## monoclinic Co<sub>2</sub>Ni<sub>3</sub>Al<sub>2</sub>(0 0 1) (C2/m), 11.2 Å film
r2SCAN results
WF: 4.16 eV

## tetragonal Sc<sub>2</sub>PdCu(1 1 0) (P4/mmm), 6.9 Å film
HSE06 results
WF: 3.40 eV

## SrAu5Ga (I-4m2), (100) surface, 10.7 Å film
PBEsol results
WF: 4.67 eV

## ScHfCu (P4/nmm), (100) surface, 6.3 Å film
WC results
WF: 2.87 eV

## tetragonal Cr<sub>2</sub>As(0 0 1) (P4/nmm), 6.2 Å film
r2SCAN results
WF: 3.67 eV

## cubic NbCr(1 1 0) (Pm-3m), 8.7 Å film
rVV10 results
WF: 4.71 eV

## TaNi<sub>3</sub>, (0001) film, about 13 Å thick, with Cu for the outermost Ni
HSE06 results
WF: 4.62 eV

## orthorhombic V<sub>3</sub>W<sub>2</sub>Mo<sub>3</sub>(1 0 0) (Immm), 6.1 Å film
AM05 results
WF: 3.46 eV

## tetragonal Ag<sub>8</sub>In(0 0 1) (I4/mmm), 6.2 Å film
HSEsol results
WF: 4.23 eV

## Sc5Rh4Sn (P4/mmm), (110) surface, 8.9 Å film
N12 results
WF: 3.53 eV

## NbNi<sub>2</sub>Sn, (110) film, about 11 Å thick, with Ge for the outermost Sn
r2SCAN results
WF: 4.62 eV

## Cu8P (I4/mmm), (100) surface, 7.6 Å film
r2SCAN results
WF: 4.46 eV

## Hf2PtSe3Te3, neutral Hf vacancy (next to 3 Se and 3 Te) in a sheet, 27-atom cell
r2SCAN results
remark: doubtful
WF: 5.66 eV

## W3MoCr2 (P4/mmm), (110) surface, 6.5 Å film
r2SCAN+rVV10 results
WF: 4.96 eV

## Co2NiCu (R3m), (11-20) surface, 4.9 Å film
HSE06 results
WF: 4.21 eV

## Sr2Pd (I4/mcm), (101) surface, 10.1 Å film
HSE12s results
WF: 2.59 eV